Simulation summary

Compound, Space group, System, Theory, Remark, Result
amorphous InGaZnO4 with a low mass density of 4.75 g cm⁻³, -, "O atom (bonded to 2 In and 1 Zn; 2.99 Å from the defect) at an O vacancy holding one H (charge -1; as H on metal; the missing O was bonded to 2 In and 1 Ga; nearest metals Ga at 1.8 Å, In at 2.2 Å, Zn at 2.7 Å, Ga at 3.0 Å and In at 3.2 Å)", r2SCAN meta-GGA, "not checked against measurements; a learned potential made the glass; it may ionize in a larger cell; metals trap two of the electrons, and in HSE06 such forms are almost never as stable as charge +1; without the cell's charged background, about 0.2 eV higher per unit of positive charge; with the core hole its sign may differ", initial-state oxygen 1s core-electron binding energy minus its mean value in the film without defects -0.51 eV; defect-induced initial-state shift in the O 1s binding energy of the same atom 0.07 eV
Zr at the coincidence interface of Cu(111) with two sheets of graphene, -, "one solute atom per 0.66 nm², matched at 12:13 surface cells, rotated by 16.1°, graphene strained by -1.5% and -1.5%", RPBE+D4, "not checked against measurements; an idealized interface, with no sites tried inside the graphene", "segregation energy at the most stable site, relative to a substitutional site in bulk Cu (negative = favorable segregation) -1.13 eV"
Ir, Fm-3m, "unsupported 0.22-nm-thick nanosheet with (111) faces, made, thickness of 1 atomic plane", PBEsol on rescaled r²SCAN geometries, the relaxation wasn't fully converged, density of states at the Fermi level 2.55 states/(eV atom)
"thermal ALD of Ni2Si on Ni-terminated δ-Ni2Si(100) (axes b < a < c) from NiCp2, then Si2H6", -, "doses: 10 Pa for 2 s then 100 Pa for 10 s, with 5 s purges", a mean-field microkinetic model on optB88-vdW//rev-vdW-DF2 (worse than guessing on published processes), "this model missed its lab check; the model has no sink for the precursor's carbon, so any that stays limits growth; saturation is unsure, as dense layers rebuild the surface; no growth of Ni2Si, with solid C favoured; that may be false, as this functional puts deposition too far uphill", net growth per cycle (GPC) of Ni at 300 °C 0.00 atoms/nm²; net growth per cycle (GPC) of Si at 300 °C 0.00 atoms/nm²; net growth per cycle (GPC) of Ni at 400 °C 0.00 atoms/nm²; net growth per cycle (GPC) of Si at 400 °C 0.00 atoms/nm²
Ru(C2H5)(CO)* dissociation into Ru(C2H5)* and CO* on Ru(10-15), -, -, r²SCAN+rVV10//rev-vdW-DF2, the same calculation in rev-vdW-DF2 missed its lab check, E_a from the adsorbed reactant 0.13 eV
the reaction Al(CH3)3I* → Al(CH3)3* + I* on Mo(111), -, -, rev-vdW-DF2, -, "breaking Al-I bond distance at the TS 3.31 Å; magnitude of the imaginary frequency at the transition state in the rigid-slab approximation 44 1/cm; q_ads(TS), net Bader charge -0.61 e; ZPVE correction to the forward barrier height 0.00 eV"
loss of Cl⁻ from SbCl5 on gas-phase electron attachment to leave neutral SbCl4, -, -, B2GP-PLYP-D3(BJ)//ωB97X-D3(BJ), not checked against measurements, thermodynamic energy threshold E_thr at 0 K -1.15 eV
2H-AlN, -, "germanium–vacancy defect pair (GeAl–VN), charge 0, atom: N with 3 Al at 1.88 to 1.89 Å and 1 Ge at 1.97 Å, 2.0 Å from the defect", PBEsol ΔSCF on r²SCAN geometries, such values missed their lab check, ΔE_B(N 1s) relative to the perfect crystal -0.11 eV
"H-covered Si(001)-2×1, strained by −3.0% in its plane", -, "reaction C (second layer) + Si (top layer) → C (top layer) + Si (second layer) (direct exchange between the top two layers; the two bonded atoms swap places directly, with no adatom or vacancy to help), surface cell area 2.22 nm²", RPBE//r²SCAN+rVV10, not checked against measurements, activation energy 3.03 eV; activation energy for the back reaction 3.26 eV
zinc blende SiGe, -, "carbon in an interstitial position (C_i), an ordered alloy, charge 0, C2v symmetry", HSE06 at r²SCAN's lattice, -, "⟨d(C–Si)⟩ (defect C, 2 neighbors, 64-site cell, 1 k-point) 1.786 Å"
gas-phase dissociation ZrF2(NMe2)⁻ → ZrF(NMe2)⁻ + F, -, -, ωB97M-V//ωB97X-D3(BJ), not checked against measurements, energy of dissociation at 0 K 6.86 eV
the gas-phase dissociative electron attachment e⁻ + InCl2(OH2) → InCl(OH2) + Cl⁻, -, -, CCSD(T)//ωB97X-D3(BJ), not checked against measurements, thermodynamic energy threshold E_thr at 0 K -1.49 eV
amorphous Si3N4 surface with 4.3 F atoms and 4.3 NH groups per nm², -, "reaction aniline → NHPh* + H* (by N-H scission, opening one of the surface's Si-N bonds), 1.16 nm² surface unit cell, gas-phase pressure of 10 Pa", transition-state theory on optB88-vdW//r²SCAN+rVV10, r2SCAN+rVV10 missed its lab check on sticking probabilities; its edge-sharing tetrahedra may be unusually reactive; one patch of a glass that a learned potential made; the slab has a lower form, "Arrhenius E_a of the reaction from the adsorbed state at 250 °C 1.10 eV; decadic logarithm of the rate coefficient in s⁻¹ for reaction out of the adsorbed state at 250 °C 2.3; base-10 logarithm of the reverse rate coefficient in s⁻¹ at 250 °C -1.1; log10 of the forward turnover frequency in s⁻¹ at 250 °C, neglecting the reverse reaction -3.5"
La2B3Cl, P-6m2, r2SCAN structure, HSE06 hybrid DFT, -, ballistic conductance per unit area across the (0001) plane 0.185 ×10¹⁵ S/m²; ballistic conductance per unit area across the (10-10) plane 0.136 ×10¹⁵ S/m²; ballistic conductance per unit area across the (11-20) plane 0.136 ×10¹⁵ S/m²; ballistic conductance per unit area across the (10-11) plane 0.167 ×10¹⁵ S/m²
aqueous cleavage of the Si-N bond of Si(OPO(OH)2)(OH)2-NHSiH3 (a cluster model of nitride in phosphoric acid) by water, -, "associative pathway in pure water, 3 extra explicit H2O", ωB97M-V/C-PCM//B3LYP-D4, "this method missed its lab check; in ωB97M-V/SMD it lies below a neighboring minimum, so is no barrier from that side", "ΔG of TS2 vs. separated reactants (H transfer, 25 °C) 5.0 kJ mol⁻¹"
V_O near the a-Al2O3/a-InGaZn4O7 interface, -, "1.4 Å deep in a-InGaZn4O7 from interface 2, bonded to 2 In and 2 Zn, for E_F at the valence band edge of a-InGaZn4O7 and O2 molecules as the reservoir", HSE06 hybrid DFT, one site in one model; not converged with the cell's size; a lower structure may be missing; not checked against measurements, E^f (q = +2) -0.75 eV
transition state in the aqueous cleavage of the Hf-O bond of HfF3-OSi(OH)3 (a cluster model of a silicate of Hf) by acid hydrolysis with H3O⁺, -, "3 further explicit waters, etchant at 1 mol/L, hydrolysis; at this point: Hf-O breaks", ωB97M-V/SMD//B3LYP-D4, -, Hf-O Wiberg bond order (bond to the leaving group) 0.12; IAO net charge q(Hf) of the central atom 1.93 e; leaving-oxygen IAO charge -0.89 e
the reaction SiCl2SiCl3* → SiCl3* + SiCl2* on Si-terminated tetragonal MoSi2(112) precovered with 3.2 CH per nm², -, 1.24 nm² cell, RPBE//rev-vdW-DF2, "the barrier may be too high, as the path starts above the reactants' lowest state; the surface itself rearranges", E_a from the adsorbed reactant 1.29 eV
organosilicate glass (SiCOH) with CH2 as a quarter of its bridges (modelled as Si32C16O48H32), -, "reaction Si-O + NH3 → Si-NH2 + H-O of one molecule with one Si-O bond, at one 1.62 Å bond picked for a low product, with the attacked Si bonded to 4 O, and the leaving O to 2 Si at an angle of 131° to the bond", r²SCAN+rVV10, this method missed its lab check on reaction energies; the glass is a bond-switching model, overall reaction energy from the free gas molecule and guest-free glass to the product (negative if downhill) 0.15 eV
a free-standing (011) film of 8 cation layers cut from monoclinic (P21/c) HfO2, -, with 3 H2O taken up on each face per 37 Å² cell, r²SCAN+rVV10, not checked against measurements, average bond length of 3-fold coordinated surface O 2.07 Å; avg. Bader charge of surface O (CN = 3) -1.30 e; average bond length d_avg between surface OH and its 1 coordinating cation 2.09 Å; average Bader charge of surface OH bonded to 1 cation -0.70 e; average metal–OH bond length of surface μ_2-OH 2.14 Å; mean QTAIM charge of surface OH with 2 nearest-neighbour cations -0.69 e
an O vacancy holding one H in amorphous Ga2O3, -, mean over sites, r2SCAN meta-GGA, "a learned potential made the glass; not checked against measurements; leaves out levels buried in the valence band, so may be too shallow", "position of the filled Kohn-Sham defect state relative to the CBM, q = -1 -1.24 eV"
8 O atoms per nm² between two CsCl-type RhAl(110) crystals, -, "sequence from the lowest layer up, close-packed atomic rows parallel to each other", r²SCAN + Landauer transport, this method missed its lab check on sharp joins of pure metals; an idealized interface; a lower structure may exist, Sharvin-corrected specific resistance 4.56 fΩ m²; average electron reflection coefficient 65.4 %; Landauer conductance per unit area 0.1433 ×10¹⁵ S/m²
hydrogen interstitial defect in amorphous In-Ga-Zn oxide of metal composition In:Ga:Zn = 1:1:4, -, -, DD-PBE0, "a learned potential made the glass; not checked against measurements; some of its traps are shallow in r2SCAN, and may ionise in a larger cell", "between-site standard deviation of E_OH − E_hydride (charge state -1, OH adjacent to two trapped electrons) 0.40 eV"
Si_ad on Si-terminated C40-TaSi2(10-11), -, lowest-energy displacement pattern found for the top atoms in the termination's own unit cell, DFT (PBEsol), not checked against measurements, effective formation energy at 300 °C relative to the stoichiometric bulk crystal 0.14 eV
"amorphous mixed oxide of indium, gallium and zinc in the atomic proportions 3:2:1", -, "O atom (bonded to 3 In and 1 Ga; 3.38 Å from the defect) at an O vacancy holding one H (charge +1; as H on metal; the missing O was bonded to 2 In and 2 Ga; nearest metals In at 2.0 Å, Ga at 2.3 Å, In at 2.3 Å, Ga at 2.4 Å and In at 2.9 Å)", r2SCAN meta-GGA, "not checked against measurements; a learned potential made the glass; without the cell's charged background, about 0.2 eV higher per unit of positive charge; with the core hole its sign may differ", initial-state oxygen 1s core-electron binding energy minus its mean value in the film without defects 0.39 eV; defect-induced initial-state shift in the O 1s binding energy of the same atom 0.09 eV
substitutional Ta at a top-layer Si site of the Si-terminated C54-TiSi2(111) surface, -, a < b < c setting, r²SCAN+rVV10 on rescaled rev-vdW-DF2 geometries, the same calculation in rev-vdW-DF2 missed its lab check on pure metals; the clean surface is partly reconstructed, substitution energy of Ta for Si relative to bulk Ta and bulk Si 2.07 eV; ΔE_seg (this site minus the equivalent site at 4.4 Å depth) 0.54 eV
"thermal ALD recipe for PtSi (pulse order: PtF6, Si3H8) on PtSi(011) with Si surface termination (b < a < c cell)", -, "doses: 10 Pa for 2 s then 100 Pa for 10 s, with 5 s purges", a mean-field microkinetic model on rev-vdW-DF2 (worse than guessing on published processes), "this model missed its lab check; some by-products' volatility is assumed; saturation is unsure, as dense layers rebuild the surface; rests on which adsorbates are assumed to crowd each other; the precursor may go on decomposing, so the real window may end far lower; by-products leave only because the model's crowding weakens their binding; a dose's limit may be the assumed depth at some temperatures; near this end, the outcome rests on a by-product's vapour pressure, which is very unsure", "ALD window lower temperature limit, 50–400 °C scan 100 °C"
wurtzite GaN, P63mc, "interstitial Rh, in its lowest form at each charge", HSE06 hybrid DFT, not checked against measurements, "hydrostatic strain-induced shift in formation energy for charge state q = 0 at ΔV/V = -1.5% 379 meV; hydrostatic strain-induced shift in formation energy for charge state q = 0 at ΔV/V = +1.5% -367 meV; change in defect formation energy at -2% biaxial strain in the (001) plane for charge state 0 779 meV; change in defect formation energy at +2% biaxial strain in the (001) plane for charge state 0 -776 meV; change in defect formation energy at -1% strain under uniaxial stress along [100] for charge state 0, most favorable orientation 111 meV; change in defect formation energy at +1% strain under uniaxial stress along [100] for charge state 0, most favorable orientation -157 meV"
free-standing 2H-MoSe2 monolayer with O replacing one Se atom and a neighbouring Se atom missing from the same plane, -, -, rev-vdW-DF2, not checked against measurements, neutral defect formation energy referenced to O2 gas and solid Se 0.98 eV
Σ = 13 (510) symmetrical tilt boundary about [001] in b.c.c. iron, -, -, RPBE, the same calculation in r2SCAN missed its lab check, "grain-boundary energy, γ_GB 1.334 J/m²"
BeO, P63mc, "shear displacement of 1/3[-12-10] across the (10-10) slip plane, slip between atomic layers 1.55 Å apart, 2% in-plane biaxial compression", HSE06 on r²SCAN geometries, not checked against measurements, γ_us (normal relaxation only) 2624 mJ/m²
SiCH3* + H* → CH4* + Si* on Co(0001), -, -, harmonic transition-state theory on r²SCAN+rVV10//rev-vdW-DF2, the same calculation in rev-vdW-DF2 missed its lab check on barriers, "common logarithm of the rate constant of the forward reaction in s⁻¹ per site, at 200 °C and unit coverages -11.3; common logarithm of the rate constant of the forward reaction in s⁻¹ per site, at 300 °C and unit coverages -7.0; common logarithm of the rate constant of the forward reaction in s⁻¹ per site, at 400 °C and unit coverages -4.0; base-10 logarithm of the per-site reverse rate constant in s⁻¹ at 300 °C and unit coverages -0.4"